DFT results

wurtzite InN (P63mc), Ge on In's site, charge +1, no free-carrier scattering, 1e20 defects/cm³, averaged over directions by r2SCAN + T-matrix and Boltzmann transport (remark: this method missed its lab check on dopants that give free carriers) => κ_L (300 K, defect mass perturbation only) 89.7 W/m·K
InGaZnO4 (amorphous, low density, 5.53 g/cm³), In atom (bonded to 5 O; 2.52 Å from the defect) at interstitial H (charge -1; as a hydroxyl; nearest metals In at 2.5 Å, In at 2.7 Å, Ga at 2.9 Å, In at 3.0 Å and Ga at 3.0 Å) by LAK on r2SCAN geometries (remark: such values missed their lab check, which had only other elements; a learned potential made the glass; it may ionize in a larger cell; metals trap two of the electrons, and in HSE06 such forms are almost never as stable as charge +1; the sign means little, as η is near 1) => indium-115 quadrupolar coupling C_Q -216 MHz
polar Pca2₁ phase of Hf0.5Zr0.5O2 with 6.25 cat.% Ce, (111)-oriented film at -1% epitaxial strain, biaxial, one Hf15Zr15Ce2O64 special quasirandom structure, uniform switching through the Pbcm phase, oxygen ions passing through the cation planes by GGA-PBEsol (remark: not checked against measurements) => ferroelectric switching barrier 144.3 meV per formula unit, E_reversed − E_initial (dopants fixed in place) 3.0 meV per formula unit, switched charge density along c divided by two (P_s) 67.6 μC/cm²
a-Si3N4 with 4.3 NH2/nm² and 4.3 NH/nm², reaction N-H* + Hf(NMe2)4 → N-Hf(NMe2)3* + HNMe2 (Hf(NMe2)4 = tetrakis(dimethylamido)hafnium) at a full inhibitor layer of benzotriazole (bound by benzotriazole + NH2* → C6H4N3* + NH3; 3.4 per nm²), A = 1.16 nm², P = 10 Pa by transition-state theory on optB88-vdW//r2SCAN+rVV10 (remark: not checked against measurements; from a constrained structure, not a true saddle; its edge-sharing tetrahedra may be unusually reactive; one patch of a glass that a learned potential made; the final products' energy is unknown; the slab has a lower form; with estimated vibrations) => log10 of the net rate per site in s⁻¹ at 150 °C, ignoring competing reactions -45.2, log10 of the net rate per site in s⁻¹ at 250 °C, ignoring competing reactions -37.8, log10 of the net rate per site in s⁻¹ at 350 °C, ignoring competing reactions -32.8
isolated Fe⁰–As⁰ atom pair, Fe → As (at rest), vs. E_lab, classical scattering on the repulsive part of V(r), lowest state found by scalar-relativistic r2SCAN (remark: not checked against measurements) => nuclear contribution to the stopping cross section at 175 eV 311 eV Å², nuclear contribution to the stopping cross section at 524 eV 586 eV Å², nuclear contribution to the stopping cross section at 1745 eV 1030 eV Å², nuclear contribution to the stopping cross section at 5236 eV 1550 eV Å²
gaseous HfCl4(NCMe)⁻, doublet, anion of: (acetonitrile)tetrachlorohafnium by ωB97X-D3(BJ) => maximum Hirshfeld spin population ρ_s(Cl) 0.02, Hirshfeld spin population on the acetonitrile ligand 0.82
Hf0.5Zr0.5O2:In,Ta (12.5 and 12.5 cat%, respectively) in the monoclinic P21/c phase, fully relaxed, single Hf12Zr12In4Ta4O64 SQS by HSE06 on r2SCAN+rVV10 geometries (remark: not checked against measurements) => energy relative to the polar orthorhombic Pca2_1 phase -53.3 meV per formula unit
atomic carbon adsorbed on Si-terminated NbSi2(10-12) by rev-vdW-DF2 => q_ads (Bader) -2.29 e, work function shift on adsorption at 1 adsorbate per 1.53 nm² -0.09 eV, highest-frequency harmonic mode of the adsorbate 599 cm⁻¹
isolated Kr⁰–Sr⁰ atom pair, lowest electronic state found, head-on collision, vs. center-of-mass energy by scalar-relativistic LDA (remark: not checked against measurements) => distance of closest approach r_0 at E = 1 eV 2.506 Å, distance of closest approach r_0 at E = 3 eV 2.197 Å, distance of closest approach r_0 at E = 10 eV 1.856 Å, distance of closest approach r_0 at E = 30 eV 1.534 Å, distance of closest approach r_0 at E = 100 eV 1.181 Å, distance of closest approach r_0 at E = 300 eV 0.886 Å
cleavage of the Si–N bond by aqueous OH⁻ in the Si(NH2)3-N(CH3)SiH3 cluster model of SiCN, 3 extra explicit H2O, [etchant] = 1 M, associative pathway by LC-ωPBE-D3(BJ)/SMD//B3LYP-D4 (remark: this method missed its lab check; in ωB97M-V/SMD it lies below a neighboring minimum, so is no barrier from that side) => free energy of the H-transfer transition state TS3 relative to the isolated reactants at 25 °C 57.1 kJ/mol
third transition state in the aqueous cleavage of the Si-O bond of SiF3-OSi(NH2)3 (a cluster model of silicon oxynitride) by HF2⁻, 3 further explicit waters, etchant at 1 mol/L, associative path; at this point: 3 H transfers by ωB97M-V/SMD//B3LYP-D4 => Wiberg bond index (WBI) for the Si-O bond to the departing group 0.54, IAO partial charge of the central Si 1.95 e, IAO charge on the leaving O -1.03 e
the reaction MoBr2* → MoBr* + Br* on Mo(110) by optB88-vdW//rev-vdW-DF2 (remark: this method puts whole depositions too far uphill) => Δ_rE for separately adsorbed species -0.06 eV
N2 adsorbed on Co/Si-terminated CoSi2(110) by detailed balance with unit sticking on RPBE//rev-vdW-DF2 (remark: the same calculation in rev-vdW-DF2 missed its lab check on binding energies) => log10(k_d/s⁻¹) for desorption at 200 °C 12.8, log10(k_d/s⁻¹) for desorption at 300 °C 13.2, log10(k_d/s⁻¹) for desorption at 400 °C 13.5
gas-phase oxidative-addition pathway from CuCl + H2O to CuH(OH)Cl by PW6B95-D3(BJ)//ωB97X-D3(BJ) (remark: the same calculation in ωB97M-V missed its lab check on transition metals' reaction enthalpies; a species has a lower, rearranged form; a species is a high-lying triplet, not what would really form) => ΔH_r(T = 298 K) 237.4 kJ/mol
gaseous Sb(OMe), name: methoxoantimony by binary-encounter-Bethe (BEB) theory on Hartree-Fock orbitals with an ωB97M-V threshold (remark: not checked against measurements) => σ_ion (total, electron impact, 50 eV) 8.58 Å², σ_ion (total, electron impact, 70 eV) 8.83 Å², σ_ion (total, electron impact, 100 eV) 8.42 Å², σ_ion (total, electron impact, 200 eV) 6.53 Å², σ_ion (total, electron impact, 500 eV) 3.77 Å², σ_ion (total, electron impact, 1000 eV) 2.27 Å²
HfO2 on Si(001), O atom (bonded to 3 Hf at 2.06 to 2.15 Å; 3.7 Å from the defect's centre; 2.6 Å into the amorphous HfO2 from the interface) at an O vacancy (charge 0; 4.2 Å into the amorphous HfO2 from the interface) in a stack by HSE06 ΔSCF (remark: atoms' shifts narrowly missed their lab check; one small model of the interface) => core-level shift (CLS) of O 1s from its mean binding energy inside the pristine (defect-free) amorphous HfO2 -0.34 eV
free-standing rutile (P42/mnm) GeO2(001) slab with 9 cation layers, without adsorbed species by one-shot HSE06 on r2SCAN+rVV10 orbitals and geometries (remark: not checked against measurements; the k-mesh can miss a band edge) => ionization energy averaged over both surfaces 8.10 eV, χ (mean of both faces) 5.51 eV, calculated electronic band gap (counting any surface states) 2.59 eV
isolated K atom on suspended pristine graphene by rev-vdW-DF2 on r2SCAN+rVV10 geometries (remark: not checked against measurements; assumes that the spin changes freely) => through-sheet diffusion barrier from where the atom lands 15.59 eV
monoclinic zirconia (P2_1/c, monoclinic), Ge_{Zr}, defect charge -1, electron spin 1/2, point symmetry ~C1 by DD-PBE0 on HSE06 geometries (remark: this charge is never the stable one) => net unpaired spin on all germanium atoms combined 0.48 electrons, net unpaired spin on all oxygen atoms combined 0.47 electrons, net unpaired spin on all zirconium atoms combined 0.05 electrons
H-covered Si(110), reaction SiH3CH3(g) + H* → SiH2CH3* + H2(g) (exchange with a surface group; the molecule's Si atom gives one of its own H atoms to the leaving group, and takes the surface's) at a surface Si atom, 1.25 nm² cell by HSE06-D3(BJ)//r2SCAN+rVV10 with a ωB97M-V cluster correction (remark: not checked against measurements) => energy of adsorption of the unreacted species (exothermic taken as negative) -0.25 eV, net energy change from isolated reactants to isolated products 0.00 eV, ΔE_rxn from separated reactants to products still adsorbed on the surface -0.05 eV, gaseous product desorption energy 0.05 eV
N out-diffusion at the Al/Ir-terminated IrAl(110) surface, areal density 2.0 N atoms/nm², from the strongest binding site no more than 2.15 Å below the surface to the strongest one on it by rev-vdW-DF2 + harmonic transition-state theory (remark: not checked against measurements) => decadic logarithm of the 200 °C rate coefficient in s⁻¹ 11.9, decadic logarithm of the 300 °C rate coefficient in s⁻¹ 12.1, decadic logarithm of the 400 °C rate coefficient in s⁻¹ 12.2
α-cristobalite SiO2(101) with 4.9 Q3 silanols (single Si-OH) per nm², reaction O-SiCl3* + H2O → O-SiCl2(OH)* + HCl (co-reactant's ligand exchange; following O-H* + SiCl4 → O-SiCl3* + HCl; the grafted Si is bonded to one O of the surface), cell cross-section 1.63 nm² parallel to the surface by r2SCAN+rVV10 => length of the newly formed Si-O bond in the product 1.62 Å, length of the newly formed H-O bond in the product 0.97 Å
NH3* + O* -> NH2* + OH* on Cu (111) by RPBE//rev-vdW-DF2 (remark: a lower minimum lies just before the saddle) => activation energy E_a (reference: reactants adsorbed separately) 0.55 eV
CH3CH2CH2C* → CH3CH2CHC* + H* on Co(0001) by r2SCAN+rVV10//rev-vdW-DF2 (remark: the same calculation in rev-vdW-DF2 missed its lab check) => transition-state energy relative to the adsorbed reactant 0.51 eV